Q: What does hybrid DFT (HSE06) give for W<sub>Mg</sub> in ordered Mg<sub>0.5</sub>Zn<sub>0.5</sub>O (Pmc2<sub>1</sub>, orthorhombic) (an ordered alloy)?
A: The nearest-neighbour distance d<sub>NN</sub> of W (neighbour: O), charge +4 is 1.77 Å, the W dopant offset from the lattice site at q = +4 is 0.07 Å, the nearest-neighbour distance d<sub>NN</sub> of W (neighbour: O), charge +3 is 1.84 Å, the W dopant offset from the lattice site at q = +3 is 0.17 Å, the nearest-neighbour distance d<sub>NN</sub> of W (neighbour: O), charge +2 is 1.92 Å and the W dopant offset from the lattice site at q = +2 is 0.34 Å.